Simulation summary

pristine Ru(0001), bis(cyclopentadienyl)ruthenium adsorbed on a full inhibitor layer of pyridine (bound by pyridine → pyridine*; 2.5 per nm²), less one molecule per cell,, 10 Pa gas pressure, 1.57 nm² cell; transition-state theory on r2SCAN+rVV10 (remark: not checked against measurements; with estimated vibrations); log10 θeq of the intact molecule at 250 °C, neglecting reactions -4.5
monolayer MoS2, after replacing 2.9 S per nm² by 2 O each, 1.40 nm² cell; HSE06//r2SCAN+rVV10 (remark: a rebuilt layer, which a real surface needn't reach; this coverage is unstable against its neighbours, or a lower structure was missed); valence band maximum of the slab relative to vacuum -6.23 eV; lowest unoccupied state of the slab, referenced to the vacuum level -5.46 eV